r2SCAN predicts that EuRu2Si2 (I4/mmm) has a ⟨q_Bader⟩(Eu) of 1.43 e, a ⟨q_Bader⟩(Ru) of -1.01 e and a ⟨q_Bader⟩(Si) of 0.30 e.
r2SCAN predicts that CaCu5-type Fe₅Gd has a ⟨q_Bader⟩(Gd) of 1.46 e and a ⟨q_Bader⟩(Fe) of -0.29 e.
r2SCAN+rVV10 predicts that PaYK₂S₄ (P2/m) has a ⟨q_Bader⟩(K) of 0.79 e, a ⟨q_Bader⟩(Y) of 1.98 e, a ⟨q_Bader⟩(Pa) of 2.03 e and a ⟨q_Bader⟩(S) of -1.40 e.
r2SCAN predicts that TaNbCAs (P63mc) has a ⟨q_Bader⟩(Ta) of 1.64 e, a ⟨q_Bader⟩(Nb) of 1.47 e, a ⟨q_Bader⟩(C) of -1.94 e and a ⟨q_Bader⟩(As) of -1.17 e.
r2SCAN predicts that Gd4ZrO4Se4 (C2/m) has a ⟨q_Bader⟩(Gd) of 2.05 e, a ⟨q_Bader⟩(Zr) of 2.26 e, a ⟨q_Bader⟩(O) of -1.36 e and a ⟨q_Bader⟩(Se) of -1.25 e.
r2SCAN gives Al₃NbZr₄ (C2/m) a ⟨q_Bader⟩(Zr) of 0.86 e, a ⟨q_Bader⟩(Nb) of -0.05 e and a ⟨q_Bader⟩(Al) of -1.14 e.
r2SCAN predicts that Ga₃In₄MgSr₂ (P4̄m2) has a ⟨q_Bader⟩(Sr) of 1.39 e, a ⟨q_Bader⟩(Mg) of 1.41 e, a ⟨q_Bader⟩(In) of -0.63 e and a ⟨q_Bader⟩(Ga) of -0.55 e.
r2SCAN gives Ga₃ZnNi₄ (P4/mmm) a ⟨q_Bader⟩(Ni) of -0.32 e, a ⟨q_Bader⟩(Zn) of 0.29 e and a ⟨q_Bader⟩(Ga) of 0.33 e.
r2SCAN gives NaGaH3BP2O10 (C2/c) a ⟨q_Bader⟩(Na) of 0.91 e, a ⟨q_Bader⟩(Ga) of 2.12 e, a ⟨q_Bader⟩(H) of 0.65 e, a ⟨q_Bader⟩(B) of 2.46 e, a ⟨q_Bader⟩(P) of 3.89 e and a ⟨q_Bader⟩(O) of -1.52 e.
r2SCAN gives BeTlF₃ (Pnma) a ⟨q_Bader⟩(Tl) of 0.89 e, a ⟨q_Bader⟩(Be) of 1.78 e and a ⟨q_Bader⟩(F) of -0.89 e.
r2SCAN gives Ni₅MnS (P4/mmm) a ⟨q_Bader⟩(Mn) of 0.72 e, a ⟨q_Bader⟩(Ni) of 0.00 e and a ⟨q_Bader⟩(S) of -0.72 e.
r2SCAN+U gives Ni2MnSbO6 (P1) a ⟨q_Bader⟩(Ni) of 1.33 e, a ⟨q_Bader⟩(Mn) of 1.87 e, a ⟨q_Bader⟩(Sb) of 3.02 e and a ⟨q_Bader⟩(O) of -1.26 e.